[HSE06 on r2SCAN geometries] low-density a-InGaZnO₄ model with ρ = 5.53 g·cm⁻³, O atom (bonded to 2 In and 1 Zn; 1.98 Å from the defect) at an O vacancy holding two H (charge +2; as one H on metal and a hydroxyl; the missing O was bonded to 4 In; nearest metals In at 2.3 Å, In at 2.3 Å, In at 2.3 Å, In at 2.6 Å and Ga at 3.6 Å) (remark: such values missed their lab check; a learned potential made the glass): quadrupole coupling C_Q of ¹⁷O = -5.53 MHz